Computed values

vdW-DF2 predicts that La5In [P4/mmm] has a D(E) averaged from about 0.2 eV below to about 0.2 eV above E_F of 1.726 states/eV per atom. SG4 gives YTaN2 [R-3m] a D(E) averaged from about 0.2 eV below to about 0.2 eV above E_F of 0.328 states/eV per atom and a mean Fermi speed of 6.556 10⁵ m/s.